DFT results

transition-state theory on ωB97M-V//r²SCAN+rVV10 predicts that the reaction OH* + BuSH → SBu* + H2O (BuSH = butanethiol) on HfO2(-111) (monoclinic, hydroxylated, terminal OH 2.3/nm², bridging OH 2.3/nm²) (lateral cell area 1.31 nm², under 10 Pa of gas) (remark: r2SCAN+rVV10 missed its lab check on sticking probabilities; a lower path may exist; with estimated vibrations) has a log10 of the site-normalized net reaction rate in s⁻¹ at 150 °C, with competing channels neglected of 2.2, a log10 of the site-normalized net reaction rate in s⁻¹ at 250 °C, with competing channels neglected of 2.6, a log10 of the site-normalized net reaction rate in s⁻¹ at 350 °C, with competing channels neglected of 2.5 and a log10 of the site-normalized net reaction rate in s⁻¹ at 450 °C, with competing channels neglected of 2.4.

transition-state theory on r²SCAN+rVV10 predicts that the reaction [C8H17O3P]H* + Hf(NMe2)4 → [C8H17O3P]Hf(NMe2)3* + HNMe2 (Hf(NMe2)4 = tetrakis(dimethylamido)hafnium) at a full inhibitor layer of octylphosphonic acid (bound by OctPO3H2 → PC8H18O3* + ½ H2; 5.7 per nm²), less one molecule per cell, on clean Ru(0001) (lateral cell area 1.57 nm², under 10 Pa of gas) (remark: not checked against measurements; a lower path may exist; from a constrained structure, not a true saddle; the final products' energy is unknown; the reference layer relaxed to a lower form; with estimated vibrations) has a log10 of the site-normalized net reaction rate in s⁻¹ at 150 °C, with competing channels neglected of -62.2, a log10 of the site-normalized net reaction rate in s⁻¹ at 250 °C, with competing channels neglected of -51.6 and a log10 of the site-normalized net reaction rate in s⁻¹ at 350 °C, with competing channels neglected of -44.3.

transition-state theory on ωB97M-V//r²SCAN+rVV10 predicts that the reaction O-[C5H10F3Si]* + HfCl4 → O-HfCl3* + [C5H10F3Si]Cl at a full inhibitor layer of (dimethylamino)dimethyl(3,3,3-trifluoropropyl)silane (bound by SiMe2(C2H4CF3)(NMe2) + H* → SiC5H10F3* + C2H7N; 2.1 per nm²), less one molecule per cell, on amorphous SiO2 with 4.1 OH per nm² (1.45 nm² cell, gas at 10 Pa) (remark: not checked against measurements; one patch of a glass that a learned potential made; the slab has a lower form; with estimated vibrations) has a log10 of the site-normalized net reaction rate in s⁻¹ at 150 °C, with competing channels neglected of -3.1, a log10 of the site-normalized net reaction rate in s⁻¹ at 250 °C, with competing channels neglected of -2.7 and a log10 of the site-normalized net reaction rate in s⁻¹ at 350 °C, with competing channels neglected of -2.4.

transition-state theory on r²SCAN+rVV10 predicts that the reaction Ta(NtBu)(NMe2)3 → Ta(NtBu)(NMe2)2* + NMe2* (Ta(NtBu)(NMe2)3 = (tert-butylimido)tris(dimethylamido)tantalum) at a full inhibitor layer of aniline (bound by aniline → C6H6N* + ½ H2; 2.6 per nm²) on clean Mo(110) (lateral cell area 1.54 nm², under 10 Pa of gas) (remark: not checked against measurements; from a constrained structure, not a true saddle; the final products' energy is unknown; with estimated vibrations) has a log10 of the site-normalized net reaction rate in s⁻¹ at 150 °C, with competing channels neglected of -39.0, a log10 of the site-normalized net reaction rate in s⁻¹ at 250 °C, with competing channels neglected of -32.8 and a log10 of the site-normalized net reaction rate in s⁻¹ at 350 °C, with competing channels neglected of -28.5.

transition-state theory on HSE06-D3(BJ)//r²SCAN+rVV10 gives the reaction O-H* + InCp → O-In* + CpH (InCp = (cyclopentadienyl)indium) at a full inhibitor layer of (dimethylamino)trimethylsilane (bound by SiMe3(NMe2) + H* → SiC3H9* + C2H7N; 2.7 per nm²), less one molecule per cell, on amorphous Al2O3 with 7.2 OH per nm² (1.11 nm² cell, gas at 10 Pa) (remark: not checked against measurements; one patch of a glass that a learned potential made; the slab has a lower form; with estimated vibrations) a log10 of the site-normalized net reaction rate in s⁻¹ at 150 °C, with competing channels neglected of 2.0, a log10 of the site-normalized net reaction rate in s⁻¹ at 250 °C, with competing channels neglected of 1.7 and a log10 of the site-normalized net reaction rate in s⁻¹ at 350 °C, with competing channels neglected of 1.5.

transition-state theory on r²SCAN+rVV10 gives the reaction HfCp2Cl2 → Hf(C5H5)2Cl* + Cl* (HfCp2Cl2 = dichlorobis(cyclopentadienyl)hafnium) at a full inhibitor layer of aniline (bound by aniline → C6H6N* + ½ H2; 2.7 per nm²) on clean W(110) (lateral cell area 1.48 nm², under 10 Pa of gas) (remark: not checked against measurements; from a constrained structure, not a true saddle; the product can fall back, so it assumes a further step that takes 1 s; the top may be a constrained point on the way into the layer; with estimated vibrations) a log10 of the site-normalized net reaction rate in s⁻¹ at 150 °C, with competing channels neglected of -3.3, a log10 of the site-normalized net reaction rate in s⁻¹ at 250 °C, with competing channels neglected of -5.5 and a log10 of the site-normalized net reaction rate in s⁻¹ at 350 °C, with competing channels neglected of -7.0.

transition-state theory on rev-vdW-DF2//r²SCAN+rVV10 gives the reaction HfCl4 → HfCl3* + Cl* at a full inhibitor layer of aniline (bound by aniline → C6H6N* + ½ H2; 4.5 per nm²), less one molecule per cell, on clean (100) surface of TiN (lateral cell area 1.78 nm², under 10 Pa of gas) (remark: not checked against measurements; from a constrained structure, not a true saddle; the top may be a constrained point on the way into the layer; with estimated vibrations) a log10 of the site-normalized net reaction rate in s⁻¹ at 150 °C, with competing channels neglected of -1.3, a log10 of the site-normalized net reaction rate in s⁻¹ at 250 °C, with competing channels neglected of -1.2 and a log10 of the site-normalized net reaction rate in s⁻¹ at 350 °C, with competing channels neglected of -1.1.

transition-state theory on r²SCAN+rVV10 predicts that the reaction MoCl5 → MoCl4* + Cl* at a full inhibitor layer of butanethiol (bound by BuSH → C4H9S* + ½ H2; 7.0 per nm²) on bare Rh(111) (0.99 nm² cell, gas at 10 Pa) (remark: not checked against measurements; a structure isn't fully relaxed; a surface atom is drawn up, over an unknown barrier; from a constrained structure, not a true saddle; r2SCAN+rVV10's magnetism here may be an artefact; the adsorbed precursor is ionized, so this holds only at about one per cell; the final products' energy is unknown; with estimated vibrations) has a log10 of the site-normalized net reaction rate in s⁻¹ at 250 °C, with competing channels neglected of -35.4, a log10 of the site-normalized net reaction rate in s⁻¹ at 400 °C, with competing channels neglected of -27.8 and a log10 of the site-normalized net reaction rate in s⁻¹ at 550 °C, with competing channels neglected of -23.0.